Simulation summary

orthorhombic AgCu₂Sn in Amm2 / PBEsol / lowest zone-center optical phonon frequency (negative if imaginary) 50.17 1/cm
cubic ScIr₂Pb in Fm3̄m / SevenNet-l3i5 (machine-learned potential) / lowest zone-center optical phonon frequency (negative if imaginary) 49.20 1/cm